DFT results

Calculations on an O atom (bonded to 2 Si at 1.61 to 1.66 Å with an angle of 140°; 3.8 Å from the defect's centre; at the interface) at a Si dangling bond (backed by three Si, a centre of the Pb family) (charge 0; spin moment 1 μB; 1.6 Å into the Si from the interface) in a stack of SiO<sub>2</sub> film on the Si(111) substrate in model 2 with r2SCAN ΔSCF on HSE06 geometries (remark: atoms' shifts narrowly missed their lab check; one small model of the interface; the mean of any spin-split line) yield an O 1s CLS vs. mean BE inside defect-free a-SiO<sub>2</sub> of -1.02 eV.
With HSE06 ΔSCF on r2SCAN geometries, we obtain for the silicon–hafnium complex (Si<sub>Zr</sub>–Hf<sub>Zr</sub>) in monoclinic zirconium dioxide in P2<sub>1</sub>/c (charge 0, atom: Si with 4 O at 1.64 to 1.71 Å, part of the defect) (remark: such values missed their lab check; the frozen core may make Si's shifts 10 to 20% too large) a Si 2p XPS chemical shift vs. Si on the Zr site (q = 0) of 0.03 eV.
With PBEsol, we obtain for the band of the bend of OH bonded to Si (mixed with the Si-O stretch of OH bonded to Si; bend of CH bonded to two C and Hf; one mode per cell) at the reacting site after the step O-H* + HfCp2Me2 → O-Hf(C5H5)2Me* + CH4 on (101)-oriented alpha-cristobalite SiO<sub>2</sub> with 4.9 Q3 Si-OH surface sites per nm² (1.6 nm² supercell) (remark: such values missed their lab check in r2SCAN+rVV10; the product may have lower forms) a harmonic normal-mode frequency of 908 1/cm.
Calculations on the lithium–lithium complex (Li<sub>Zn</sub>–Li<sub>Zn</sub>) in zinc(II) selenide (charge 0, atom: Se with 1 Se at 2.45 Å, 1 Li at 2.52 Å and 2 Zn at 2.52 Å, 2.5 Å from the defect) with r2SCAN ΔSCF (remark: such values missed their lab check, which had only other elements; less sure, as charge may have moved towards the hole) yield a Se 3d core-level shift relative to the perfect crystal of 0.64 eV and a final-state term of the Se 3d CLS (referenced to the defect-free bulk) of -0.28 eV.